Simulation summary

A surface N atom (bonded to 3 H and Si; donating an H bond to F, donating an H bond to N; 0.5 Å below the adsorbate-free surface's top heavy atom) beside intact adsorbed WF6 on amorphous Si2N2O with 1.7 NH2, 3.4 OH and 3.4 NH per nm² (coverage 0.85 per nm²) was studied in r²SCAN on r²SCAN+rVV10 geometries (remark: one small patch, and a learned potential made the glass; the surface is metastable, as it has a lower form; a bond of the surface opens), where its net Bader charge of the nitrogen atom in the ground state equals -1.60 e and its q_Bader(N) with the core hole (hole charge included) equals -1.47 e.

An N atom (bonded to C and Ta, and to Mo of the surface) of intact adsorbed Ta(NtBu)(NEt2)3 on bare Mo(110) (coverage 0.65 per nm²) was studied in r²SCAN on r²SCAN+rVV10 geometries, where its net Bader charge of the nitrogen atom in the ground state equals -1.26 e, its q_Bader(N) with the core hole (hole charge included) equals -1.20 e and its Bader electron gain ΔN of the adsorbate in response to core ionization (overestimates the transferred charge) equals 0.82.

An N atom (bonded to H, and to Ti of the surface) of intact adsorbed NH on bare, unpassivated (100) TiN (at a coverage of 0.86/nm²) was studied in r²SCAN on r²SCAN+rVV10 geometries (remark: a bond of the surface opens), where its net Bader charge of the nitrogen atom in the ground state equals -1.30 e, its q_Bader(N) with the core hole (hole charge included) equals -1.22 e and its Bader electron gain ΔN of the adsorbate in response to core ionization (overestimates the transferred charge) equals 0.69.

N on O's site next to a vacancy of O in HfSiO4 [I41/amd] (charge +3, atom: N with 1 O at 1.57 Å, 1 Si at 1.81 Å and 2 Hf at 2.24 to 2.34 Å, part of the defect) was studied in DFT (r2SCAN), where its net Bader charge on N in the ground state equals -1.11 e.

An N atom (in a molecule with no bond to the surface; bonded to 2 C and Si; one of 2 alike) of intact adsorbed SiH2(NEt2)2 on hydroxylated alpha-phase Al2O3 (0001) with 15.3 × 10¹⁴ bridging OH groups per cm² (at a coverage of 0.73/nm²) was studied in r²SCAN on r²SCAN+rVV10 geometries, where its net Bader charge of the nitrogen atom in the ground state equals -1.56 e, its q_Bader(N) with the core hole (hole charge included) equals -1.34 e and its Bader electron gain ΔN of the adsorbate in response to core ionization (overestimates the transferred charge) equals 0.06.

Within DFT (r2SCAN), a single N atom inserted into amorphous W4N (single cell, most stable site, neighbours W 2.03, 2.06, 2.13, 2.14, 2.16 Å) (remark: a learned potential made the glass) is found to have an AIM charge of N of -1.54 e, an estimated nitrogen partial volume v_N of 5.0 Å^3 and a maximum atomic displacement in the host (occurring for N) of 0.78 Å.

A surface N atom (bonded to 2 H and Hf, and to C of the adsorbate; 0.7 Å above the adsorbate-free surface's top heavy atom) beside intact adsorbed hexafluoroacetylacetone (enol) on HfO2(001) (monoclinic, aminated, 3.8 bridging NH2 + 3.8 bridging OH per nm²) (at a coverage of 0.95/nm²) was studied in r²SCAN on r²SCAN+rVV10 geometries (remark: the surface is metastable, as it has a lower form; at best metastable, as a reacted form is lower; a bond of the surface opens), where its net Bader charge of the nitrogen atom in the ground state equals -1.25 e and its q_Bader(N) with the core hole (hole charge included) equals -1.27 e.

An N atom (in C2H6N; bonded to 2 C, and to 2 Pt of the surface) of the adsorbed product of the step Hf(NMe2)4 → Hf(NMe2)3* + NMe2* on bare Pt(111) (coverage 0.94 per nm²) was studied in r²SCAN on r²SCAN+rVV10 geometries (remark: the program warned about the relaxation's electronic state; the product may have lower forms), where its net Bader charge of the nitrogen atom in the ground state equals -0.95 e, its q_Bader(N) with the core hole (hole charge included) equals -1.07 e and its Bader electron gain ΔN of the adsorbate in response to core ionization (overestimates the transferred charge) equals 0.83.

Within DFT (r2SCAN), a pair made of a strontium dopant on a hafnium site and a nitrogen dopant on an oxygen site in ordered Hf0.5Zr0.5O2 [Pc, no. 7] (polar orthorhombic phase, Hf and Zr in alternate (001) planes, charge +1, on the O site with 2 Hf at 2.04 to 2.13 Å and 1 Zr at 2.17 Å, atom: N with 2 O at 1.46 to 1.47 Å, 1 Zr at 2.20 Å, 1 Sr at 2.41 Å and 1 Hf at 2.54 Å, part of the defect) is found to have a net Bader charge on N in the ground state of -0.28 e.